DFT results

Q: What does transition-state theory on r2SCAN+rVV10 give for the reaction Ta-O + HCl → Ta-Cl + H-O of one molecule with one Ta-O bond in Ta2O5 in non-crystalline form (at one 1.89 Å bond picked for a low transition state, with the attacked Ta bonded to 5 O, and the leaving O to 2 Ta at an angle of 160° to the bond) (remark: not checked against measurements; a learned potential made the glass; may be several orders of magnitude too high; the search is unsure in glasses with a metal; rough, as the saddle's unstable mode wasn't resolved; the attacked bond doesn't fully break; a higher saddle may lie on the way; no tunnelling or back reaction)?
A: The log₁₀ of the elementary-step rate constant in s⁻¹ once the molecule has reached the bond, at 25 °C is 9.3 and the log₁₀ k_eff (effective rate per bond in s⁻¹, equilibrium with 1 bar gas, 25 °C) is 0.1.

Q: What does BEEF-vdW + harmonic transition-state theory on rescaled rev-vdW-DF2 geometries and vibrations give for outdiffusion of atomic oxygen at the aluminum/cobalt-terminated CoAl(110) surface (the most weakly bound atom of an adsorbed layer of 4.4 O atoms/nm² (3 per cell), with the others left on the surface, from its most stable site up to 2.15 Å deep to that on the surface) (remark: not checked against measurements; a lower route may have been missed; the saddle leads to a state with another adatom moved)?
A: The log₁₀ rate constant (s⁻¹) at 200 °C is 7.0, the log₁₀ rate constant (s⁻¹) at 300 °C is 8.0 and the log₁₀ rate constant (s⁻¹) at 400 °C is 8.7.

Q: What does RPBE + harmonic transition-state theory on rescaled rev-vdW-DF2 geometries and vibrations give for inward diffusion of F at the Si-terminated PtSi(011) surface (axes b < a < c, the most weakly bound atom of an adsorbed layer of 5.1 F atoms/nm² (4 per cell), with the others left on the surface, from its most stable site up to 2.37 Å deep to that 2.37 to 4.73 Å deep) (remark: not checked against measurements)?
A: The log₁₀ rate constant (s⁻¹) at 200 °C is -7.2, the log₁₀ rate constant (s⁻¹) at 300 °C is -3.8 and the log₁₀ rate constant (s⁻¹) at 400 °C is -1.3.

Task: estimate the RPBE + harmonic transition-state theory on rescaled rev-vdW-DF2 geometries and vibrations result for P diffusion into the Si-terminated ZrSi2(021) surface (axes c < a < b, 1.6 P atoms/nm², from its most stable site on the surface to that up to 2.58 Å deep) (remark: not checked against measurements; rough, as the saddle is mainly a motion of other atoms; the saddle leads to a state with a displaced host atom).
Answer: log₁₀ rate constant (s⁻¹) at 200 °C -29.9, log₁₀ rate constant (s⁻¹) at 300 °C -22.6 and log₁₀ rate constant (s⁻¹) at 400 °C -17.4